Calculated properties

formula, system, functional, remark, result
the aqueous cleavage of the Si-H bond of Si(NH2)3-H (a cluster model of hydrogen-rich nitride or polysilazane) by OH⁻, "3 further explicit waters, etchant at 1 mol/L, associative path", LC-ωPBE-D3(BJ)/SMD//B3LYP-D4, this method missed its lab check; the change with temperature is unreliable, log10 of the reaction rate per bond in 1/s from the Eyring equation at 80 °C with 1 M etchant 1.2
aqueous cleavage of the Si-O bond of Si(CH(CH3)2)(OH)2-OSiH3 (a cluster model of a low-k film or a silane's monolayer) by F⁻, "3 extra explicit H2O, [etchant] = 1 M, associative pathway", r2SCAN-D4/SMD//B3LYP-D4, this method missed its lab check; the change with temperature is unreliable, log10 of the reaction rate per bond in 1/s from the Eyring equation at 80 °C with 1 M etchant 1.6
"aqueous cleavage of the Si-O bond of Si(OH)-O at a corner of the cube Si8O12, whose other corners bear H (a cluster model of SiO2) by HF", "3 extra explicit H2O, [etchant] = 1 M, associative pathway", PBE0-D3(BJ)/SMD//B3LYP-D4, this method missed its lab check; the change with temperature is unreliable, log10 of the reaction rate per bond in 1/s from the Eyring equation at 80 °C with 1 M etchant 2.1
the aqueous cleavage of the Si-O bond of Si(OH)2-O in the ring Si(OH)2O(SiH2O)2 (a cluster model of strained SiO2) by F⁻, "3 further explicit waters, etchant at 1 mol/L, associative path", ωB97M-V/C-PCM//B3LYP-D4, this method missed its lab check; the change with temperature is unreliable, log10 of the reaction rate per bond in 1/s from the Eyring equation at 80 °C with 1 M etchant 5.5
Si-O hydrolysis of SiF3-OSi(NH2)3 (SiON cluster model) by H2O(l), "in neat water with 3 additional explicit waters, associative route", PBE0-D3(BJ)/SMD//B3LYP-D4, this method missed its lab check; the change with temperature is unreliable; a lower path may exist, decadic logarithm of the Eyring–Polanyi rate per bond in s⁻¹ at 80 °C in neat water 4.8; decadic logarithm of the Eyring–Polanyi rate per bond in s⁻¹ at 160 °C in neat water 6.2
aqueous-phase acidic Si–Br hydrolysis with H3O⁺ in a SiH2(SiH3)–Br cluster representing silicon after halogen etching, "3 extra explicit H2O, [etchant] = 1 M, associative pathway", PBE0-D3(BJ)/SMD//B3LYP-D4, "this method missed its lab check; the change with temperature is unreliable; rough, as its top isn't a saddle; probably too high, as the hydronium must stay beside the bond", log10 of the reaction rate per bond in 1/s from the Eyring equation at 80 °C with 1 M etchant 3.3; log10 of the reaction rate per bond in 1/s from the Eyring equation at 160 °C with 1 M etchant 3.3
H3PO4-promoted Si–N hydrolysis of the silicon nitride model cluster SiF3-NH2 in water, "3 extra explicit H2O, [etchant] = 1 M, associative pathway", PBE0-D3(BJ)/SMD//B3LYP-D4, this method missed its lab check; the change with temperature is unreliable; ωB97M-V's Si-N barriers are far below those from measured etch rates, log10 of the reaction rate per bond in 1/s from the Eyring equation at 80 °C with 1 M etchant 3.8; log10 of the reaction rate per bond in 1/s from the Eyring equation at 160 °C with 1 M etchant 5.7
the aqueous cleavage of the Si-N bond of Si(CH3)2(NH2)-NHSiH3 (a cluster model of SiCN) by HF with H3O⁺, "3 further explicit waters, etchant at 1 mol/L, its parts already together, associative path", r2SCAN-D4/SMD//B3LYP-D4, this method missed its lab check; the change with temperature is unreliable; ωB97M-V's Si-N barriers are far below those from measured etch rates, base-10 logarithm of the per-bond Eyring rate in s⁻¹ at 80 °C and a pre-associated etchant concentration of 1 mol L⁻¹ 9.1
H3PO4-promoted Si–N hydrolysis of the silicon nitride model cluster Si(NH2)F2-N(SiH3)2 in water, "3 extra explicit H2O, [etchant] = 1 M, associative pathway", PBE0-D3(BJ)/SMD//B3LYP-D4, "this method missed its lab check; the change with temperature is unreliable; probably overstates the barrier, as another protonated group would leave first; ωB97M-V's Si-N barriers are far below those from measured etch rates", log10 of the reaction rate per bond in 1/s from the Eyring equation at 80 °C with 1 M etchant 5.0; log10 of the reaction rate per bond in 1/s from the Eyring equation at 160 °C with 1 M etchant 5.6
the aqueous cleavage of the Si-H bond of Si(GeH3)3-H (a cluster model of SiGe) by HF2⁻, "3 further explicit waters, etchant at 1 mol/L, associative path", LC-ωPBE-D3(BJ)/SMD//B3LYP-D4, this method missed its lab check; the change with temperature is unreliable, log10 of the reaction rate per bond in 1/s from the Eyring equation at 80 °C with 1 M etchant -3.0
nucleophilic cleavage of the Si–O bond in SiH3-OH by aqueous F⁻, "3 extra explicit H2O, [etchant] = 1 M, associative pathway", ωB97M-V/C-PCM//B3LYP-D4, "this method missed its lab check; the change with temperature is unreliable; rough, as its top isn't a saddle", log10 of the reaction rate per bond in 1/s from the Eyring equation at 80 °C with 1 M etchant -0.9
the aqueous cleavage of the Si-Ge bond of Si(OSiH3)2(GeH3)-GeH3 (a cluster model of SiGe under its native oxide) by F⁻, "3 further explicit waters, etchant at 1 mol/L, associative path", PBE0-D3(BJ)/SMD//B3LYP-D4, "this method missed its lab check; the change with temperature is unreliable; rough, as its top isn't a saddle; ωB97M-V's barriers for Ge and SiGe are far above those from measured etch rates", log10 of the reaction rate per bond in 1/s from the Eyring equation at 80 °C with 1 M etchant 3.5
"silicon–oxygen bond rupture in a cluster model of P2O5–SiO2 glass, SiF3-OPO(OH)2, on reaction with the OH⁻ anion in aqueous media", "3 extra explicit H2O, [etchant] = 1 M, associative pathway", ωB97M-V/C-PCM//B3LYP-D4, this method missed its lab check; the change with temperature is unreliable, log10 of the reaction rate per bond in 1/s from the Eyring equation at 80 °C with 1 M etchant 8.7
aqueous reaction of water with the SiO2 model cluster SiF3-OSiH3 that breaks the Si–O bond, "in neat water with 3 additional explicit waters, associative route", ωB97M-V/C-PCM//B3LYP-D4, this method missed its lab check; the change with temperature is unreliable, decadic logarithm of the Eyring–Polanyi rate per bond in s⁻¹ at 80 °C in neat water 6.6; decadic logarithm of the Eyring–Polanyi rate per bond in s⁻¹ at 160 °C in neat water 6.6
reaction in which peracetic acid oxidizes the Si–Ge bond of the SiGe model cluster Si(GeH3)2F–GeH3 in water, "explicit solvation by 3 extra waters, 1 molar etchant, oxidation in more than one elementary step", LC-ωPBE-D3(BJ)/SMD//B3LYP-D4, this method missed its lab check; the change with temperature is unreliable; ωB97M-V's barriers for Ge and SiGe are far above those from measured etch rates, log10 of the reaction rate per bond in 1/s from the Eyring equation at 80 °C with 1 M etchant -3.4
"Si nitride Si-N bond cleavage by HF + H3O⁺ (Si(NH2)F2-N(SiH3)2 cluster, water as solvent)", "1 M pre-complexed etchant, +3 explicit H2O, associative route", PBE0-D3(BJ)/SMD//B3LYP-D4, "this method missed its lab check; the change with temperature is unreliable; probably overstates the barrier, as another protonated group would leave first; ωB97M-V's Si-N barriers are far below those from measured etch rates", base-10 logarithm of the per-bond Eyring rate in s⁻¹ at 80 °C and a pre-associated etchant concentration of 1 mol L⁻¹ 8.2